SevenNet-0 (machine-learned potential) predicts that cubic Al1 Mn1 Ni1 Ru1 (F-43m) (under uniaxial strain of +0.75% in the [001] direction) has a volume per atom of 12.8 Å³/atom.
MACE-MPA-0 (machine-learned potential) predicts that Ti3RuZn4 (P4/mmm) has an E_f of -0.26 eV per atom.
r²SCAN gives trigonal C4 Mo1 Si1 V2 (P3m1) a volume per atom of 11.5 Å³/atom.
HSE06 predicts that Sb2Te2O7 (C2/m) has a calculated E_g^dir of 3.611 eV.